According to LDA, tetragonal ZrNbMo2Cr4C4 (I4mm) (remark: doubtful: it includes the strain energy of another functional's geometry) has a mixing energy relative to NbMoCr2C2 and ZrMoCr2C2 in the P4mm structure of -1.219 meV atom⁻¹.